formula & space group & case & method & Sn isomer shift δ (vs. CaSnO$_{3}$ or SnO$_{2}$) [mm/s] & tin quadrupole splitting Δ [mm/s] & V$_{zz}$(Sn) [×10²¹ V/m²] & tin electric field gradient (EFG) asymmetry parameter \\
\hline
Sn1 Te4 Zr1 & Cmc2$_{1}$, orthorhombic & tin-119 Mössbauer spectra & r2SCAN+rVV10 & 2.49 & 1.65 & -19.6 & 0.32 \\
Cs1 S5 Sn1 Ta1 & P$\bar{1}$, triclinic & tin-119 Mössbauer spectra & r2SCAN+rVV10 & 1.38 & -0.96 & 11.5 & 0.23 \\
inverse spinel Mg$_{2}$SnO$_{4}$ & Imma, orthorhombic & tin-119 Mössbauer spectra & r²SCAN & 0.21 & 0.97 & -11.3 & 0.49 \\
Ac2SnS5 & Pbam & 119Sn Mössbauer spectrum & r²SCAN & 1.32 & -0.45 & 4.99 & 0.80 \\
As1 La4 Sn2 & I$\bar{4}$2d, tetragonal & tin-119 Mössbauer spectra & r²SCAN & 1.91 & -0.40 & 4.38 & 0.83 \\
O6 Si2 Sn1 Zn1 & C2/c, monoclinic & tin-119 Mössbauer spectra & r²SCAN & 3.21 & 1.92 & -22.3 & 0.46 \\
Ir2SnSi & Pmmn & 119Sn Mössbauer spectrum & r²SCAN & 1.61 & -0.79 & 8.33 & 0.96 \\
Au1 S2 Sc1 Se1 Sn1 & Cmcm, orthorhombic & tin-119 Mössbauer spectra & r²SCAN & 3.31 & -1.49 & 17.5 & 0.41 \\
N1 Sn1 Sr3 & C2/m, monoclinic & tin-119 Mössbauer spectra & r2SCAN+rVV10 & 2.05 & -2.23 & 26.7 & 0.22 \\
In3 Na3 S8 Sn1 & R$\bar{3}$m, rhombohedral & tin-119 Mössbauer spectra & r²SCAN & 1.06 & -0.09 & 1.11 & 0.00 \\
La3 Ni2 Pt1 Sn3 & P$\bar{6}$2m, hexagonal & tin-119 Mössbauer spectra & r²SCAN & 1.80 & -0.76 & 8.72 & 0.55 \\
La2Au3Al4Sn & P-4m2 & 119Sn Mössbauer spectrum & r²SCAN & 1.89 & 1.48 & -17.9 & 0.00 \\
Ag1 Cl6 Cr1 Sn1 & P312, trigonal & tin-119 Mössbauer spectra & r2SCAN+rVV10 & 4.27 & 0.05 & -0.61 & 0.00 \\
Mg1 O6 Sn1 Te1 & P$\bar{3}$1c, trigonal & tin-119 Mössbauer spectra & r²SCAN & 0.14 & -0.63 & 7.65 & 0.00 \\
Mg2 Pd2 Sn1 & P4/mbm, tetragonal & tin-119 Mössbauer spectra & r²SCAN & 1.98 & -1.28 & 15.5 & 0.00 \\
BeSn2Br6 & C2/c & 119Sn Mössbauer spectrum & r2SCAN+rVV10 & 3.72 & 1.23 & -14.4 & 0.42 \\